DFT results

Formula; Symmetry; Case; Theory; Result
TaSn4S6Se4; P3m1; -; r²SCAN+D3(BJ); "lattice parameter along the a axis 3.664 angstrom; length of lattice vector c 30.32 angstrom"
NaRaIrH₆; #216; -; r2SCAN; lattice parameter along the a axis 7.977 angstrom
BaAl₂Ti₂O₈; #147; Ge_Al center, sublattice concentration 1/4; r2SCAN; "lattice parameter along the a axis 5.565 angstrom; length of lattice vector c 8.024 angstrom; avg. dopant–NN distance (4 neighbors) 1.762 angstrom; relative change in mean atomic volume 1.175 %"
NbW₆Mo; #65; Cr_W center (site 2 of 3), sublattice concentration 1/24; r2SCAN; "lattice parameter along the a axis 6.339 angstrom; cell length b 8.980 angstrom; length of lattice vector c 4.488 angstrom; avg. dopant–NN distance (8 neighbors) 2.722 angstrom; relative change in mean atomic volume -0.725 %"
CuC4N2H4Cl2; -; sheet; HSE06; "lattice parameter along the a axis 3.874 angstrom; cell length b 6.808 angstrom; separation of the outermost nuclei along the surface normal 3.987 angstrom"
IrNiSe₄; #12; Cl_Se center (next to 2 Ir and 1 Ni), sublattice concentration 1/24; r²SCAN+D3(BJ); "lattice parameter along the a axis 11.82 angstrom; cell length b 3.628 angstrom; length of lattice vector c 6.245 angstrom; avg. dopant–NN distance (3 neighbors) 2.482 angstrom; relative change in mean atomic volume 0.445 %"
Sn₃PtS₅Te₃; #8; Al_Sn center (site 1 of 3), sublattice concentration 1/6; rVV10; "lattice parameter along the a axis 25.17 angstrom; cell length b 3.771 angstrom; length of lattice vector c 6.693 angstrom; avg. dopant–NN distance (6 neighbors) 2.684 angstrom; relative change in mean atomic volume -1.398 %"
Ba₂AuCuAs₂; #187; Cd_Cu center, sublattice concentration 1/4; r2SCAN; "lattice parameter along the a axis 4.494 angstrom; length of lattice vector c 9.291 angstrom; avg. dopant–NN distance (3 neighbors) 2.725 angstrom; relative change in mean atomic volume 2.232 %"
TaMoAs₂; #164; Nb_Mo center, sublattice concentration 1/9; r2SCAN; "lattice parameter along the a axis 3.365 angstrom; length of lattice vector c 6.850 angstrom; avg. dopant–NN distance (6 neighbors) 2.590 angstrom; relative change in mean atomic volume 0.452 %"
rhombohedral LaGaO₃; #167; Sc_Ga center, sublattice concentration 1/6; r2SCAN; "lattice parameter along the a axis 5.579 angstrom; length of lattice vector c 13.45 angstrom; avg. dopant–NN distance (6 neighbors) 2.063 angstrom; relative change in mean atomic volume 2.135 %"
antiperovskite Rb₃AuO; #221; Ag_Au center, sublattice concentration 1/7; r2SCAN; "lattice parameter along the a axis 5.519 angstrom; avg. dopant–NN distance (12 neighbors) 3.940 angstrom; relative change in mean atomic volume 0.553 %"
BaCaCuO₃; #2; -; r2SCAN; "lattice parameter along the a axis 3.923 angstrom; cell length b 6.768 angstrom; length of lattice vector c 7.146 angstrom"
MoSi7C8; P3m1; In substituting for Si (site 4 of 7), 4.76% In; r2SCAN; "lattice parameter along the a axis 3.109 angstrom; length of lattice vector c 20.77 angstrom; avg. dopant–NN distance (4 neighbors) 2.148 angstrom; relative change in mean atomic volume 2.102 %"
TiNbZn2; P4/mmm; -; r2SCAN; "lattice parameter along the a axis 3.981 angstrom; length of lattice vector c 3.904 angstrom"
Cu4Al; P213; Pb substituting for Al, 1 in 8; r2SCAN; "lattice parameter along the a axis 6.302 angstrom; avg. dopant–NN distance (12 neighbors) 2.679 angstrom; relative change in mean atomic volume 2.701 %"
BaPd₃Ga₂; #191; Au_Pd center, sublattice concentration 1/18; r2SCAN; "lattice parameter along the a axis 5.830 angstrom; length of lattice vector c 3.949 angstrom; avg. dopant–NN distance (8 neighbors) 2.786 angstrom; relative change in mean atomic volume 0.746 %"
Pt₃Ag₂; #1; -; r2SCAN; "lattice parameter along the a axis 4.892 angstrom; cell length b 4.902 angstrom; length of lattice vector c 7.441 angstrom"
MgPd₅Ga₂; #69; -; r2SCAN; "lattice parameter along the a axis 5.814 angstrom; cell length b 5.817 angstrom; length of lattice vector c 14.07 angstrom; density 9.711 g/cm^3; average nearest-neighbor distance 2.636 angstrom; mean nearest-neighbour (NN) distance of gallium for a coordination number of 12 2.696 angstrom"
Mg3CdZn2Te6; Cm; Li substituting for Zn (site 1 of 2), 25% Li; r2SCAN; "lattice parameter along the a axis 19.85 angstrom; cell length b 4.495 angstrom; length of lattice vector c 8.939 angstrom; avg. dopant–NN distance (4 neighbors) 2.753 angstrom; relative change in mean atomic volume 0.392 %"
V₂AlC MAX phase; -; S_C center, sublattice concentration 1/8; r2SCAN; "lattice parameter along the a axis 2.926 angstrom; length of lattice vector c 13.12 angstrom; avg. dopant–NN distance (6 neighbors) 2.155 angstrom; relative change in mean atomic volume 2.994 %"
In₈Te₂Se₃S₃; #6; Ga_In center (site 3 of 8), sublattice concentration 1/16; r²SCAN+D3(BJ); "lattice parameter along the a axis 6.945 angstrom; cell length b 4.028 angstrom; length of lattice vector c 17.14 angstrom; avg. dopant–NN distance (4 neighbors) 2.530 angstrom; relative change in mean atomic volume -0.995 %"
La₄Pt₃Zn; #25; -; r2SCAN; "lattice parameter along the a axis 4.018 angstrom; cell length b 4.566 angstrom; length of lattice vector c 11.27 angstrom"
TiMo₃Te₈; #8; -; r²SCAN+rVV10; "lattice parameter along the a axis 7.186 angstrom; cell length b 27.93 angstrom; length of lattice vector c 3.578 angstrom"
α-SnO; #129; Sb_Sn center, 12.5% Sb doping; r²SCAN+D3(BJ); "lattice parameter along the a axis 3.777 angstrom; length of lattice vector c 4.639 angstrom; avg. dopant–NN distance (4 neighbors) 2.108 angstrom; relative change in mean atomic volume -3.905 %"